Calculated properties

A (10-1) slab of AgBaCaIO<sub>6</sub> (#7) was studied in r2SCAN meta-GGA (remark: perhaps lowered by a distortion), where its E<sub>surf</sub> equals 0.66 J/m2. A (100) slab of chromium metal (#229) was studied in r2SCAN meta-GGA, where its E<sub>surf</sub> equals 2.42 J/m2. When Cr (bcc, Im-3m) is measured, the mean surface energy is 2.2 J/m². A (1-11) slab of copper oxide (Cu<sub>9</sub>O<sub>10</sub>) (#2) was studied in r2SCAN+U+rVV10, where its E<sub>surf</sub> equals 1.12 J/m2. A (301) slab of intermetallic ZrIn<sub>26</sub> (#139) was studied in GGA-PBEsol, where its E<sub>surf</sub> equals 0.51 J/m2. The (102) surface of Be2GaPN4 (I-42m) was studied in r2SCAN meta-GGA, where its E<sub>surf</sub> equals 2.43 J/m2. The (10-2) surface of Hf3BN (P21/m) was studied in r2SCAN meta-GGA, where its E<sub>surf</sub> equals 2.22 J/m2. A (001) slab of Ge<sub>5</sub>N<sub>18</sub>Ti<sub>10</sub> (#8) was studied in r2SCAN meta-GGA, where its E<sub>surf</sub> equals 0.07 J/m2. The (010) surface of SrCu2SnSe4 (Ama2) was studied in r2SCAN meta-GGA, where its E<sub>surf</sub> equals 0.47 J/m2. Within r2SCAN meta-GGA, a (213) slab of intermetallic Rh<sub>3</sub>Al (#139) is found to have an E<sub>surf</sub> of 2.22 J/m2. A (0001) slab of scandium telluride (ScTe<sub>2</sub>) (#164) was studied in DFT-LDA, where its E<sub>surf</sub> equals 0.18 J/m2. Within r2SCAN meta-GGA, a (110) slab of MnN<sub>32</sub>NbSr<sub>24</sub>W<sub>6</sub> (#8) (spin-restricted) (remark: may be polar) is found to have an E<sub>surf</sub> of 1.03 J/m2. The (201) surface of La2MgO4 (Pbam) was studied in r2SCAN meta-GGA, where its E<sub>surf</sub> equals 0.64 J/m2. A (135) slab of Al<sub>5</sub>As<sub>9</sub>Ga<sub>3</sub>Ge<sub>6</sub>Si (#8) was studied in r2SCAN meta-GGA, where its E<sub>surf</sub> equals 0.75 J/m2. A (211) slab of intermetallic Ti<sub>4</sub>Re<sub>2</sub>OsPd (#123) was studied in r2SCAN meta-GGA, where its E<sub>surf</sub> equals 2.91 J/m2. The (10-10) surface of Ti2CoAl3 (P63/mmc) was studied in r2SCAN meta-GGA, where its E<sub>surf</sub> equals 1.79 J/m2. Within r2SCAN meta-GGA, a (20-21) slab of tantalum molybdenum nitride (TaMoN<sub>2</sub>) (#187) is found to have an E<sub>surf</sub> of 2.12 J/m2.